Calculated properties

Formula & Space group & Case & Functional & Remark & Calculated electronic band gap [eV] & lab value \\
\hline
tetragonal Ga3BP4 & P-4m2, No. 115 & Pmm2 site ordering & mTASK & - & 1.43 & - \\
cubic Ta6InBi & Pm-3, No. 200 & - & AM05 & - & 0.00 & - \\
trigonal NiTe2O6F2 & P-3, No. 147 & using the PtTe2O6F2 cell parameters & HSE06 & - & 2.35 & - \\
AlW5 & C2/m & - & LDA & - & 0.00 & - \\
hexagonal Zr3Co2Cu3 & P-62m, No. 189 & - & r2SCAN & - & 0.00 & - \\
A15 Cr3Si & - & under biaxial strain of +3% in the (001) plane & HSE06 & - & 0.00 & unstrained Cr3Si (A15, Pm-3n): band gap = 0 eV (metallic, no gap) \\
tetragonal ordered ZnSe0.2Te0.8 & I-4m2, No. 119 & - & r2SCAN & - & 1.64 & - \\
orthorhombic Sc2Co4MgZn & Amm2, No. 38 & - & HSE06 & - & 0.00 & - \\
monoclinic HfSn2S6 & C2/m, No. 12 & using the HfSn2Se6 cell parameters & HSE06+D3(BJ) & - & 1.57 & - \\
chalcopyrite AgGaS2 & I-42d, No. 122 & under biaxial strain of -0.8% in the (100) plane & PBEsol & - & 0.97 & unstrained AgGaS2 (chalcopyrite, I-42d): band gap = 2.75 eV \\
rhombohedral MoCu & R-3m, No. 166 & - & HSE06 & - & 0.00 & - \\
tetragonal Cu2CrSe4 & I-42m, No. 121 & +1% [001] uniaxial strain & rev-vdW-DF2 & doubtful: the gap is so narrow that the bands may be crossed or inverted & 0.07 & - \\
Sc3GaAl3P7 & R3m & - & GW (G0W0 from PBEsol) & - & 2.16 & - \\
trigonal Sn4Ge2S3Te3 & P3m1, No. 156 & - & HSE06 & doubtful: the gap is so narrow that the bands may be crossed or inverted & 0.11 & - \\
4BS (Pb5SO8) & - & - & GW (G0W0 from PBE) & - & 3.11 & - \\
trigonal Yb2O2S & P-3m1, No. 164 & at a pressure of 3 GPa & WC+SOC & - & 0.00 & - \\
trigonal ordered Sr0.25Ca0.75Cu & P3m1, No. 156 & +1% [1-100] uniaxial strain & HSE06 & - & 0.00 & - \\
Pt2PdMn3 & P3m1 & spins ferromagnetic & v2-sregTM & - & 0.00 & - \\
orthorhombic Hf2Zr2CrN5 & Immm, No. 71 & ferromagnetically ordered & HISS & - & 0.00 & - \\
monoclinic Ca8Ni3Pt & Pm, No. 6 & - & r2SCAN & - & 0.00 & - \\
Ge2TiSe2Te2 & C2/m & - & HSE06 & doubtful: the cell's symmetry or starting geometry may have kept it from a lower structure & 0.00 & - \\
tetragonal Ta4RhNi & I422, No. 97 & using the Ta4RhSn cell parameters & HSE06 & - & 0.00 & - \\
rhombohedral VSb3Te8 & R-3m, No. 166 & - & HSE06+D3(BJ) & - & 0.00 & - \\
triclinic Ni12AlAgCu2 & P-1, No. 2 & under biaxial strain of +3% in the (010) plane & PBEsol+DMFT & - & 0.00 & - \\
Pb6CdS7 & I4/mmm & -0.5% biaxial strain in the (001) plane & HSE06 & - & 1.20 & - \\
tetragonal Cr2NiCu & P4/mmm, No. 123 & using the Cr2PtCu cell parameters & PBEsol+DMFT & - & 0.00 & - \\
rhombohedral MgZn3S2Te2 & R3m, No. 160 & using the CdZn3S2Te2 cell parameters & HSE06 & - & 1.39 & - \\
cubic TiMnPtAl & F-43m, No. 216 & - & PBEsol+DMFT & - & 0.00 & - \\
monoclinic NiAgCu2 & P2/m, No. 10 & under biaxial strain of +2% in the (100) plane & HSE06 & - & 0.00 & - \\
tetragonal Ir3Co & I4/mmm, No. 139 & - & PBEsol+DMFT & - & 0.00 & - \\
monoclinic Li3NbS2Se2 & Cc, No. 9 & 67% unlike-species pairs, Cc ordering & PBE0 & doubtful: a label or description may not fit the structure that was computed & 4.12 & - \\
6H-SiC & - & [1-100]–[11-20] shear strain: +0.75% & HSE06 & - & 2.88 & unstrained SiC (6H, P63mc): band gap = 2.86 eV (298 K, indirect) \\